Simulation summary

[DFT-HSE06] wurtzite Al0.83Sc0.17N containing 4.17 at.% lanthanum relative to total cations, stress-free, one quasi-random Al38Sc8La2N48 cell, single domain (remark: not checked against measurements): piezoelectric tensor component e33 = 1.82 C/m2, piezoelectric tensor component e31 = -0.65 C/m2, piezoelectric tensor component e15 = -0.37 C/m2, e31,f piezoelectric coefficient of a substrate-clamped film = -1.44 C/m2
[DFT-PBEsol] polar orthorhombic (Pca21) ZrO2 with Gd on 6.25% of the cation sites and compensating vacancies on 1.56% of the O sites, (001) film at -1% biaxial strain, one quasi-random Zr30Gd2O63 cell, single domain, axis 1 the long one and 3 along the polarization as counted from fluorite (remark: not checked against measurements; functionals disagree widely): piezoelectric tensor component e33 = -0.76 C/m2
[DFT-PBEsol] wurtzite AlN in which Mg replaces 8.33% of the cations and O replaces 8.33% of the anions, stress-free, one quasi-random Al44Mg4N44O4 cell, single domain (remark: not checked against measurements): piezoelectric tensor component e33 = 1.67 C/m2, piezoelectric tensor component e31 = -0.66 C/m2, piezoelectric tensor component e15 = -0.35 C/m2, e31,f piezoelectric coefficient of a substrate-clamped film = -1.22 C/m2
[DFT-PBEsol] polar orthorhombic (Pca21) Hf0.5Zr0.5O2 with Si on 6.25% of the cation sites and uncompensated vacancies on 1.56% of the O sites, stress-free, one quasi-random Hf15Zr15Si2O63 cell, single domain, axis 1 the long one and 3 along the polarization as counted from fluorite (remark: not checked against measurements): piezoelectric tensor component e33 = -1.47 C/m2, piezoelectric tensor component e31 = -1.53 C/m2, piezoelectric tensor component e32 = -1.35 C/m2, piezoelectric tensor component e15 = -0.29 C/m2, piezoelectric tensor component e24 = 0.78 C/m2
[DFT-HSE06] wurtzite Al0.75Sc0.25N containing 16.7 at.% lanthanum relative to total cations, stress-free, one quasi-random Al28Sc12La8N48 cell, single domain (remark: not checked against measurements): piezoelectric tensor component e33 = 2.00 C/m2, piezoelectric tensor component e31 = -0.64 C/m2, piezoelectric tensor component e15 = -0.51 C/m2, e31,f piezoelectric coefficient of a substrate-clamped film = -1.71 C/m2
[DFT-HSE06] polar orthorhombic (Pca21) ZrO2 with Ta on 12.5% of the cation sites and N on 6.25% of the anion sites, stress-free, one quasi-random Zr28Ta4O60N4 cell, single domain, axis 1 the long one and 3 along the polarization as counted from fluorite (remark: not checked against measurements): piezoelectric tensor component e33 = -1.31 C/m2, piezoelectric tensor component e31 = -2.45 C/m2, piezoelectric tensor component e32 = -1.90 C/m2, piezoelectric tensor component e15 = -0.44 C/m2, piezoelectric tensor component e24 = 0.73 C/m2
[DFT-PBEsol] wurtzite AlN with Ga on 8.33% of the cation sites and Y on 8.33% of the cation sites, stress-free, one quasi-random Al40Ga4Y4N48 cell, single domain (remark: not checked against measurements): piezoelectric tensor component e33 = 1.63 C/m2, piezoelectric tensor component e31 = -0.63 C/m2, piezoelectric tensor component e15 = -0.39 C/m2, e31,f piezoelectric coefficient of a substrate-clamped film = -1.22 C/m2
[DFT-r2SCAN] wurtzite AlN containing 16.7 at.% lutetium relative to total cations, (0001) film at +2% biaxial strain, one quasi-random Al40Lu8N48 cell, single domain (remark: not checked against measurements): piezoelectric tensor component e33 = 2.27 C/m2, piezoelectric tensor component e31 = -0.59 C/m2, piezoelectric tensor component e15 = -0.16 C/m2, e31,f piezoelectric coefficient of a substrate-clamped film = -1.63 C/m2
[DFT-HSE06] polar orthorhombic (Pca21) ZrO2 with Zn on 3.12% of the cation sites and Mo on 3.12% of the cation sites, stress-free, one quasi-random Zr30ZnMoO64 cell, single domain, axis 1 the long one and 3 along the polarization as counted from fluorite (remark: not checked against measurements): piezoelectric tensor component e33 = -1.75 C/m2, piezoelectric tensor component e31 = -2.95 C/m2, piezoelectric tensor component e32 = -2.14 C/m2, piezoelectric tensor component e15 = -0.47 C/m2, piezoelectric tensor component e24 = 0.52 C/m2
[DFT-r2SCAN] polar orthorhombic (Pca21) Hf0.5Zr0.5O2 with Y on 6.25% of the cation sites and compensating vacancies on 1.56% of the O sites, (111) film at -2% biaxial strain, one quasi-random Hf15Zr15Y2O63 cell, single domain, axis 1 the long one and 3 along the polarization as counted from fluorite (remark: not checked against measurements): piezoelectric tensor component e33 = -1.54 C/m2, piezoelectric tensor component e31 = -0.98 C/m2, piezoelectric tensor component e32 = -1.60 C/m2, piezoelectric tensor component e15 = -0.12 C/m2, piezoelectric tensor component e24 = 0.74 C/m2
[DFT-r2SCAN] wurtzite Al0.67Sc0.33N with La on 8.33% of the cation sites, (0001) film at +3% biaxial strain, one quasi-random Al28Sc16La4N48 cell, single domain (remark: not checked against measurements): piezoelectric tensor component e33 = 3.24 C/m2, piezoelectric tensor component e31 = -0.62 C/m2, piezoelectric tensor component e15 = -0.22 C/m2, e31,f piezoelectric coefficient of a substrate-clamped film = -3.04 C/m2
[DFT-r2SCAN] polar orthorhombic (Pca21) Hf0.5Zr0.5O2 with Nd on 12.5% of the cation sites and compensating vacancies on 3.12% of the O sites, stress-free, one quasi-random Hf14Zr14Nd4O62 cell, single domain, axis 1 the long one and 3 along the polarization as counted from fluorite (remark: not checked against measurements): piezoelectric tensor component e33 = -0.87 C/m2, piezoelectric tensor component e31 = -0.71 C/m2, piezoelectric tensor component e32 = -1.19 C/m2, piezoelectric tensor component e15 = 0.07 C/m2, piezoelectric tensor component e24 = 0.68 C/m2
[DFT-PBEsol] polar orthorhombic (Pca21) ZrO2 with Zn on 3.12% of the cation sites and compensating vacancies on 1.56% of the O sites, (111) film at 0% biaxial strain, one quasi-random Zr31ZnO63 cell, single domain, axis 1 the long one and 3 along the polarization as counted from fluorite (remark: not checked against measurements): piezoelectric tensor component e33 = -1.45 C/m2, piezoelectric tensor component e31 = -1.56 C/m2, piezoelectric tensor component e32 = -1.82 C/m2, piezoelectric tensor component e15 = -0.23 C/m2, piezoelectric tensor component e24 = 0.72 C/m2
[r2SCAN+rVV10] wurtzite Al0.75Sc0.25N containing 8.33 at.% lanthanum relative to total cations, (0001) film at 0% biaxial strain, one quasi-random Al32Sc12La4N48 cell, single domain (remark: not checked against measurements): piezoelectric tensor component e33 = 2.26 C/m2, piezoelectric tensor component e31 = -0.65 C/m2, piezoelectric tensor component e15 = -0.44 C/m2, e31,f piezoelectric coefficient of a substrate-clamped film = -1.79 C/m2
[DFT-HSE06] wurtzite GaN with 2.08% Li and 4.17% Si on the cation sublattice, stress-free, one quasi-random Ga45Si2LiN48 cell, single domain (remark: not checked against measurements): piezoelectric tensor component e33 = 0.78 C/m2, piezoelectric tensor component e31 = -0.42 C/m2, piezoelectric tensor component e15 = -0.29 C/m2, e31,f piezoelectric coefficient of a substrate-clamped film = -0.60 C/m2
[DFT-r2SCAN] wurtzite GaN with Zn on 8.33% of the cation sites and Nb on 4.17% of the cation sites, stress-free, one quasi-random Ga42Zn4Nb2N48 cell, single domain (remark: not checked against measurements): piezoelectric tensor component e33 = 0.80 C/m2, piezoelectric tensor component e31 = -0.39 C/m2, piezoelectric tensor component e15 = -0.26 C/m2, e31,f piezoelectric coefficient of a substrate-clamped film = -0.60 C/m2